DFT results

disilicon dinitride oxide (Cmc2<sub>1</sub>), biaxial ε<sub>∥</sub> = +1%, (001) plane
functional: DFT-LDA
strain-induced change in total energy: 2.551 meV/atom
average in-plane stress (σ<sub>xx</sub> + σ<sub>yy</sub>)/2 (tensile > 0): 3.511 GPa

Mn<sub>2</sub>FeZnC (P4/mmm), ε = +1.6% along [001], all other strain components zero
functional: GGA-PBE
remark: doubtful
strain-induced change in total energy: 3.156 meV/atom